We ran harmonic transition-state theory on optB88-vdW//rev-vdW-DF2 on the reaction MoCp(CO)2* → MoCp(CO)* + CO* on Mo(110) (remark: the same calculation in rev-vdW-DF2 missed its lab check on barriers; close to its periodic image, so may depend on the cell's size) and found that its 300 °C reverse rate constant per site at unit coverages, log10(k/s⁻¹) is 11.7.
When the elementary step SiHF2* + * → SiHF* + F* on Ru(0001) is calculated with harmonic transition-state theory on RPBE//rev-vdW-DF2 (remark: a bond is so stretched that an adsorbate may be little more than its pieces; further bonds break past the saddle), the 300 °C reverse rate constant per site at unit coverages, log10(k/s⁻¹) is 9.9.